{"compound": "tetragonal MnTa7Ti4", "space_group": "P4/mmm, No. 123", "method": "r2SCAN meta-GGA", "enthalpy of formation [eV/atom]": 0.02}